Computed values

Compound & Space group & Case & Method & Result & observed \\
\hline
RbO$_3$Cl & No. 160 & - & DFT-PBEsol & VRH shear modulus G 9.87 GPa; E$_{VRH}$ 24.73 GPa; elastic stiffness constant C$_{11}$ 39.39 GPa; elastic stiffness constant C$_{12}$ 12.98 GPa; elastic stiffness constant C$_{13}$ 12.20 GPa & - \\
L10 PtZn & No. 123 & at p = 5 GPa & PET-OMAD-S (machine-learned potential) & VRH shear modulus G 74.83 GPa; E$_{VRH}$ 200.9 GPa; elastic stiffness constant C$_{11}$ 338.7 GPa; elastic stiffness constant C$_{12}$ 131.7 GPa; elastic stiffness constant C$_{13}$ 180.0 GPa; elastic stiffness constant C$_{33}$ 256.2 GPa & - \\
Li$_3$AuO & No. 221 & - & DFT-PBEsol & VRH shear modulus G 36.38 GPa; E$_{VRH}$ 90.05 GPa; elastic stiffness constant C$_{11}$ 93.83 GPa; elastic stiffness constant C$_{12}$ 38.89 GPa; elastic stiffness constant C$_{44}$ 43.91 GPa & - \\
NaCl-type RbBr & - & at p = 4.5 GPa & DFT-PBEsol & VRH shear modulus G 8.69 GPa; E$_{VRH}$ 24.07 GPa; elastic stiffness constant C$_{11}$ 86.75 GPa; elastic stiffness constant C$_{12}$ 8.72 GPa; elastic stiffness constant C$_{44}$ 0.79 GPa & RbBr (Fm-3m) at ambient pressure: Young's modulus = 17 GPa (polycrystal, 298 K), C11 = 31.51 GPa (300 K); RbBr (NaCl structure, Fm-3m) at ambient pressure: shear modulus = 6.46 GPa (polycrystal, 298 K, Voigt-Reuss-Hill average of single-crystal constants, from single-crystal elastic constants); RbBr (fcc, Fm-3m) at ambient pressure: C12 = 4.93 GPa (single crystal, 300 K, adiabatic, ultrasonic); RbBr (rock salt, Fm-3m) at ambient pressure: C44 = 3.85 GPa (single crystal) \\